{"compound": "ZrTiGe", "space_group": "I4/mmm", "method": "HSE06 hybrid DFT", "electronic density of states near the Fermi level (within about 0.4 eV) [states/eV per atom]": 0.738, "highest phonon frequency at q = 0 for the cell used in the calculation [1/cm]": 330.6}
{"compound": "LaYNi8Ge2", "space_group": "Immm", "method": "r²SCAN+rVV10", "electronic density of states near the Fermi level (within about 0.4 eV) [states/eV per atom]": 0.627, "energy of mixing ΔE_mix (reference states: LaNi4Ge and YNi4Ge, both in space group Cmmm) [meV per atom]": 0.952}